DFT results

Crystal  Theory  Base-10 logarithm of the forward reaction rate constant in s⁻¹ at 200 °C  Base-10 logarithm of the forward reaction rate constant in s⁻¹ at 300 °C  Base-10 logarithm of the forward reaction rate constant in s⁻¹ at 400 °C
Mo(111): cyclo[C(CC)CHCHCHCHCH]* → cyclo[C(CC)CCHCHCHCH]* + H*  harmonic transition-state theory on RPBE//rev-vdW-DF2  7.3  8.4  9.1